- BaSrMg4 [F-43m, #216], neutral point defect H_i, calculated in a cell of 24 atoms: r²SCAN D(E) averaged from about 0.4 eV below to about 0.4 eV above E_F 0.717 states/eV per atom
- ScZr4Se8 [R-3m, #166]: HISS D(E) averaged from about 0.4 eV below to about 0.4 eV above E_F 0.319 states/eV per atom
- LiIrPb2O6 [R3], neutral Li interstitial, 30-atom cell: optB88-vdW D(E) averaged from about 0.4 eV below to about 0.4 eV above E_F 0.405 states/eV per atom
- LaGa3 [P6_3/mmc, #194]: HSE06 D(E) averaged from about 0.4 eV below to about 0.4 eV above E_F 0.250 states/eV per atom
- Ba3CaIr2O9 [P-3m1, #164], neutral point defect V_O (next to 1 Ir), calculated in a cell of 30 atoms: BEEF-vdW D(E) averaged from about 0.4 eV below to about 0.4 eV above E_F 0.434 states/eV per atom, spin polarisation of the electronic states near the Fermi level -14.81 %, M_tot per cell 7.904 μ_B, maximum local spin moment 1.345 μ_B
- 2H-TaS2, point defect Te_S, substitution level 1/16: r²SCAN+rVV10 (remark: doubtful: the cells may differ in a second way, such as a distortion that only some of them made, so their differences needn't come from the stated change) D(E) averaged from about 0.4 eV below to about 0.4 eV above E_F 0.552 states/eV per atom
- V2MnPd8 [C2/m, #12]: PBEsol (remark: doubtful) D(E) averaged from about 0.4 eV below to about 0.4 eV above E_F 0.894 states/eV per atom, spin polarisation of the electronic states near the Fermi level -16.44 %, Hill-averaged shear modulus G_H 74.91 GPa, E_Hill 199.0 GPa, maximum local spin moment 3.826 μ_B, Voigt-Reuss-Hill Poisson ratio ν_VRH 0.328
- HfZrTa2Te8 [P-3m1], neutral Ta vacancy, 36-atom cell: vdW-DF D(E) averaged from about 0.4 eV below to about 0.4 eV above E_F 0.479 states/eV per atom
- In2HgTe2 [P-1, #2], neutral point defect Te_In (next to 6 Te), calculated in a cell of 30 atoms: SOGGA D(E) averaged from about 0.4 eV below to about 0.4 eV above E_F 0.376 states/eV per atom
- Fe3Co4 [Fmmm]: PBEsol D(E) averaged from about 0.4 eV below to about 0.4 eV above E_F 1.088 states/eV per atom, spin polarisation of the electronic states near the Fermi level -20.06 %, maximum local spin moment 2.483 μ_B
- six-layer hexagonal BaRuO3, point defect Lu_Ba (site 2 of 2), substitution level 1/6: r²SCAN D(E) averaged from about 0.4 eV below to about 0.4 eV above E_F 0.630 states/eV per atom
- Au3Zn13 [Amm2, #38]: r²SCAN (remark: doubtful) D(E) averaged from about 0.4 eV below to about 0.4 eV above E_F 0.259 states/eV per atom
- La4BiAs2Se [P2/m, #10], neutral point defect As_Se, calculated in a cell of 32 atoms: HSE06 D(E) averaged from about 0.4 eV below to about 0.4 eV above E_F 0.234 states/eV per atom
- Zr6Sn2O [P4/mnc, #128]: HISS D(E) averaged from about 0.4 eV below to about 0.4 eV above E_F 0.457 states/eV per atom
- Hf2TiSe6 [C2/m, #12]: rev-vdW-DF2 D(E) averaged from about 0.4 eV below to about 0.4 eV above E_F 0.243 states/eV per atom
- Cr3Ge [Pm-3n]: GAM D(E) averaged from about 0.4 eV below to about 0.4 eV above E_F 0.790 states/eV per atom